{"formula": "InGaZnO4 (amorphous)", "case": "Zn atom (bonded to 4 O; 3.61 Å from the defect) at an O vacancy holding one H (charge -1; as H on metal; the missing O was bonded to 1 In, 1 Ga and 1 Zn; nearest metals In at 1.8 Å, Zn at 1.9 Å, Ga at 2.1 Å, In at 2.7 Å and In at 3.5 Å)", "xc": "r²SCAN", "remark": "not checked against measurements; a learned potential made the glass; it may ionize in a larger cell; metals trap two of the electrons, and in HSE06 such forms are almost never as stable as charge +1; without the cell's charged background, about 0.2 eV higher per unit of positive charge; with the core hole its sign may differ", "initial-state chemical shift of the Zn 1s binding energy from its mean in the defect-free film [eV]": -0.57, "initial-state contribution to the Zn 1s binding energy shift, referenced to the same atom with no defect present [eV]": -0.05}